{"formula": "Cl3Cs3F2Rb2", "sg": "I4/mmm", "xc": "r²SCAN+rVV10", "density of states effective mass for electrons [m0]": 0.47, "CB effective density of states at room temperature [cm⁻³]": 8.1e+18, "spacing of the two lowest CBs [eV]": 0.44, "hole eff. mass [m0]": 3.9, "hole density-of-states effective mass [m0]": 17, "300 K effective density of valence-band states NV [cm⁻³]": 1.8e+21}
{"formula": "Cs3Ce2PuTe6", "sg": "C2/m", "xc": "r²SCAN+rVV10", "density of states effective mass for electrons [m0]": 14, "CB effective density of states at room temperature [cm⁻³]": 1.3e+21, "separation between the lowest conduction band and the next one of the same spin [eV]": 0.00, "energy of the opposite-spin conduction band minimum above the CBM [eV]": 0.77, "hole density-of-states effective mass [m0]": 17, "300 K effective density of valence-band states NV [cm⁻³]": 1.8e+21}
{"formula": "GeMg2Te4", "sg": "Pnma", "xc": "r²SCAN+rVV10", "density of states effective mass for electrons [m0]": 0.56, "CB effective density of states at room temperature [cm⁻³]": 1e+19, "spacing of the two lowest CBs [eV]": 0.37, "hole eff. mass [m0]": 1.0, "hole density-of-states effective mass [m0]": 1.4, "300 K effective density of valence-band states NV [cm⁻³]": 4.1e+19}
{"formula": "Cs2O4SbTl", "sg": "I-4", "xc": "r²SCAN+rVV10", "density of states effective mass for electrons [m0]": 1.9, "CB effective density of states at room temperature [cm⁻³]": 6.4e+19, "spacing of the two lowest CBs [eV]": 0.56, "hole eff. mass [m0]": 6.3, "hole density-of-states effective mass [m0]": 5.8, "300 K effective density of valence-band states NV [cm⁻³]": 3.5e+20}
{"formula": "CuF6Na2Ni", "sg": "P21/c", "xc": "r²SCAN+U", "density of states effective mass for electrons [m0]": 17, "CB effective density of states at room temperature [cm⁻³]": 1.8e+21, "separation between the lowest conduction band and the next one of the same spin [eV]": 2.55, "hole eff. mass [m0]": 20, "hole density-of-states effective mass [m0]": 11, "300 K effective density of valence-band states NV [cm⁻³]": 9.3e+20}
{"formula": "Li2Na3O6Tc", "sg": "C2/m", "xc": "DFT (r2SCAN)", "density of states effective mass for electrons [m0]": 3.8, "CB effective density of states at room temperature [cm⁻³]": 1.9e+20, "spacing of the two lowest CBs [eV]": 0.17, "hole eff. mass [m0]": 4.4, "hole density-of-states effective mass [m0]": 11, "300 K effective density of valence-band states NV [cm⁻³]": 9.4e+20}
{"formula": "Cs2O4Ru", "sg": "Pnma", "xc": "DFT (r2SCAN)", "density of states effective mass for electrons [m0]": 16, "CB effective density of states at room temperature [cm⁻³]": 1.6e+21, "separation between the lowest conduction band and the next one of the same spin [eV]": 0.00, "hole density-of-states effective mass [m0]": 23, "300 K effective density of valence-band states NV [cm⁻³]": 2.8e+21, "spacing between the uppermost valence band and the next one of like spin [eV]": 0.00}
{"formula": "Cu3Mg(OH)6Cl2", "sg": "R-3m", "xc": "DFT (r2SCAN)", "density of states effective mass for electrons [m0]": 19, "CB effective density of states at room temperature [cm⁻³]": 2.1e+21, "separation between the lowest conduction band and the next one of the same spin [eV]": 0.20, "hole eff. mass [m0]": 13, "hole density-of-states effective mass [m0]": 9.4, "300 K effective density of valence-band states NV [cm⁻³]": 7.3e+20}
{"formula": "Zn2OF2", "sg": "Ibam", "xc": "DFT (r2SCAN)", "density of states effective mass for electrons [m0]": 0.35, "CB effective density of states at room temperature [cm⁻³]": 5.3e+18, "hole eff. mass [m0]": 1.2, "hole density-of-states effective mass [m0]": 4.4, "300 K effective density of valence-band states NV [cm⁻³]": 2.3e+20, "VB1–VB2 splitting [eV]": 0.78}
{"formula": "AuCl8H2Tl", "sg": "P-1", "xc": "r²SCAN+rVV10", "density of states effective mass for electrons [m0]": 6.9, "CB effective density of states at room temperature [cm⁻³]": 4.6e+20, "spacing of the two lowest CBs [eV]": 0.74, "hole eff. mass [m0]": 3.9, "hole density-of-states effective mass [m0]": 4.1, "300 K effective density of valence-band states NV [cm⁻³]": 2.1e+20}
{"formula": "AuNa5P2", "sg": "P63/mmc", "xc": "DFT (r2SCAN)", "density of states effective mass for electrons [m0]": 0.99, "CB effective density of states at room temperature [cm⁻³]": 2.5e+19, "spacing of the two lowest CBs [eV]": 0.29, "hole eff. mass [m0]": 1.8, "hole density-of-states effective mass [m0]": 3.3, "300 K effective density of valence-band states NV [cm⁻³]": 1.5e+20}
{"formula": "sternbergite (AgFe2S3)", "sg": "Cmce", "xc": "DFT (r2SCAN)", "density of states effective mass for electrons [m0]": 1.4, "CB effective density of states at room temperature [cm⁻³]": 4.2e+19, "separation between the lowest conduction band and the next one of the same spin [eV]": 0.03, "hole eff. mass [m0]": 4.0, "hole density-of-states effective mass [m0]": 3.5, "300 K effective density of valence-band states NV [cm⁻³]": 1.7e+20}
{"formula": "O6Pb2TiZr", "sg": "I4mm", "xc": "DFT (r2SCAN)", "density of states effective mass for electrons [m0]": 2.3, "CB effective density of states at room temperature [cm⁻³]": 8.5e+19, "spacing of the two lowest CBs [eV]": 0.17, "hole eff. mass [m0]": 0.58, "hole density-of-states effective mass [m0]": 1.0, "300 K effective density of valence-band states NV [cm⁻³]": 2.5e+19}
{"formula": "AgCl8H2Pt", "sg": "C2/m", "xc": "r²SCAN+rVV10", "density of states effective mass for electrons [m0]": 4.1, "CB effective density of states at room temperature [cm⁻³]": 2.1e+20, "separation between the lowest conduction band and the next one of the same spin [eV]": 1.49, "hole eff. mass [m0]": 2.7, "hole density-of-states effective mass [m0]": 4.4, "300 K effective density of valence-band states NV [cm⁻³]": 2.3e+20}
{"formula": "Ba2NiO8P2", "sg": "P21/c", "xc": "r²SCAN+U", "density of states effective mass for electrons [m0]": 30, "CB effective density of states at room temperature [cm⁻³]": 4.1e+21, "separation between the lowest conduction band and the next one of the same spin [eV]": 0.00, "hole eff. mass [m0]": 35, "hole density-of-states effective mass [m0]": 16, "300 K effective density of valence-band states NV [cm⁻³]": 1.5e+21}
{"formula": "Li4NiMn3(PO4)4", "sg": "Pm", "xc": "r²SCAN+U", "density of states effective mass for electrons [m0]": 9.0, "CB effective density of states at room temperature [cm⁻³]": 6.8e+20, "separation between the lowest conduction band and the next one of the same spin [eV]": 0.19, "energy of the opposite-spin conduction band minimum above the CBM [eV]": 1.33, "hole eff. mass [m0]": 8.5, "hole density-of-states effective mass [m0]": 5.9}